Calculated properties

Calculations on free carriers (electrons) in AuSm3O6 (P-1, triclinic) with HSE06 yield a S (300 K, doping 1e+18 cm⁻³) of -633 μV/K, a S (300 K, doping 1e+19 cm⁻³) of -435 μV/K, a S (300 K, doping 1e+20 cm⁻³) of -237 μV/K and a S (300 K, doping 1e+21 cm⁻³) of -58 μV/K. With r2SCAN+rVV10 and r2SCAN, we obtain for In2ZnTe2S2 (P1, triclinic) a Froehlich coupling parameter of the electron polaron of 0.406, a conduction-band polaron binding energy of 11 meV, a polaron effective mass m*p (electron) of 0.17 mₑ, a dimensionless Fröhlich hole–phonon coupling constant of 0.821, a polaronic binding energy of a hole of 23 meV and an averaged LO-phonon energy ELO of 28 meV. With r2SCAN, we obtain for Al2BaSi2 (Cmcm, orthorhombic) a plasma energy ħω_p along a of 2.5 eV, a ħω_p,b of 2.4 eV and a c-axis plasma frequency of 1.8 eV. With r2SCAN, we obtain for Zn2Ba3Si4 (C2/m, monoclinic) a ρ(300 K) of 85 uOhm cm. Calculations on free carriers (electrons) in ordered MgTe0.2Se0.8 (I-4m2, tetragonal) with HSE06 + SOC yield a S (900 K, doping 1e+18 cm⁻³) of -441 μV/K, a S (900 K, doping 1e+19 cm⁻³) of -248 μV/K and a S (900 K, doping 1e+20 cm⁻³) of -90 μV/K. Calculations on PbLi4O4 (Cmcm, orthorhombic) with r2SCAN yield an rms vibrational amplitude of Li in the a direction at 298 K of 0.103 angstrom, an rms displacement of Li along the b axis at 298 K of 0.103 angstrom, a √⟨u_c²⟩ of Li at 298 K of 0.105 angstrom, an rms vibrational amplitude of Pb in the a direction at 298 K of 0.072 angstrom, an rms displacement of Pb along the b axis at 298 K of 0.093 angstrom and a √⟨u_c²⟩ of Pb at 298 K of 0.072 angstrom. With HSE06 + SOC, we obtain for free carriers (electrons) in BiZnBa2Sb (Cmc21, orthorhombic) a maximum PF/τ at 300 K with a Seebeck coefficient of at least 100 μV/K in magnitude of 1.1 ×10¹⁰ W/(m K² s) and a maximum PF/τ at 600 K with a Seebeck coefficient of at least 100 μV/K in magnitude of 8.9 ×10¹⁰ W/(m K² s). Calculations on WYN3 (Pmc21, orthorhombic) with r2SCAN yield a largest longitudinal piezoelectric stress constant of 3.41 C/m², a maximum longitudinal piezoelectric strain coefficient of 20.7 pC/N, a highest shear-mode piezoelectric charge coefficient of 18.3 pC/N, an absolute value of the hydrostatic piezoelectric modulus dh of 14.0 pC/N, an effective g33 along the optimum direction of 100 mV m/N and a largest electromechanical coupling k_t² of 29.2 %.